First-principles data

## 3C-SiC (F-43m), Fe on Si's site, charge -1, 5 unpaired electrons, no free-carrier scattering, 1e20 defects/cm³
HSE06 (partly with r2SCAN force constants) + T-matrix and Boltzmann transport results
remark: the same calculation in r2SCAN missed its lab check on dopants that give free carriers; the defect's scattering is probably a little low; leaves out scattering by the defect's spin or reorientation; may not be converged in the phonon mesh
κ_ph at 300 K for a 20 nm phonon-boundary scattering length: 31.1 W/(m K)
κ_ph at 300 K for a 100 nm phonon-boundary scattering length: 69.8 W/(m K)
κ_ph at 300 K for a 1000 nm phonon-boundary scattering length: 127 W/(m K)